Compound	System	Method	Remark	net Bader charge on the Sn atom involved in the reaction at the transition state [e]	net Bader charge on the O atom involved in the reaction at the transition state [e]	net Bader charge on the C atom involved in the reaction at the transition state [e]	net Bader charge on the Cl atom involved in the reaction at the transition state [e]
clean (110) face of SnO2 in the tetragonal rutile structure	etch step CCl4(g) → CCl3 (near the surface, with no covalent bond to it) + Cl (on 1 Sn), where the CCl3 is held as a cation (CCl4 breaking its C-Cl bond), simulation box with 1.29 nm² in-plane area	r2SCAN+rVV10	sensitive to the slab's thickness; charges from the smooth valence density	2.49	-1.22	0.42	-0.54